First-principles data

* α-cristobalite SiO2(101) with 4.9 Q³ silanols/nm², C atom (in C7H11HfO2; bonded to 3 C and Hf) of the adsorbed product of the step O-Hf(MeCp)2(OMe)* + H2O → O-Hf(MeCp)(OH)(OMe)* + MeCpH (earlier: Hf(MeCp)2Me(OMe) binds at O-H and loses Me as CH4), θ = 0.61 nm⁻²: r²SCAN+rVV10 (remark: the product may have lower forms) shortest bond length C-C 1.42 Å, longest bond length C-C 1.49 Å, bond length C-Hf 2.54 Å, height above the adsorbate-free surface's top heavy atom 2.8 Å